First-principles data

DFT-PBEsol run on α-cristobalite SiO2(101) with 4.9 single silanols per nm², band of the O-H stretch of weakly hydrogen-bonded OH bonded to Si (the higher in wavenumber of 2 such; 2 modes per cell) at the reacting site before the step O-H* + GaMe3 → O-GaMe2* + CH4, 1.6 nm² cell (remark: such values missed their lab check in r2SCAN+rVV10) finished: intensity-weighted band center in the harmonic approximation = 3588 cm-1